hydroxylated monoclinic HfO2(-111), with 2.3 terminal OH and 2.3 bridging OH per nm², reaction [C6H6N]* + HfCl4 → Cl* + [C6H6N]HfCl3 at a full inhibitor layer of aniline (bound by aniline + OH* → C6H6N* + H2O; 4.6 per nm²), less one molecule per cell,, 1.31 nm² cell, gas at 10 Pa by transition-state theory on r2SCAN+rVV10 (remark: not checked against measurements; with estimated vibrations) => E_A (Arrhenius) for volatile product desorption at 250 °C 1.07 eV, log10(A_des / s⁻¹) for the gaseous product at 250 °C 19.9, log10 k in s⁻¹ for the product desorption step at 250 °C 9.6
amorphous SiO2 with 4.1 OH/nm², reaction O-H* + Si(nBu)(OH)3 → O-Si(nBu)(OH)2* + H2O (Si(nBu)(OH)3 = butyltrihydroxysilane), 1.45 nm² cell, gas at 10 Pa by transition-state theory on r2SCAN+rVV10 (remark: not checked against measurements; one patch of a glass that a learned potential made; the slab has a lower form; with estimated vibrations) => E_A (Arrhenius) for volatile product desorption at 250 °C 0.53 eV, log10(A_des / s⁻¹) for the gaseous product at 250 °C 14.4, log10 k in s⁻¹ for the product desorption step at 250 °C 9.4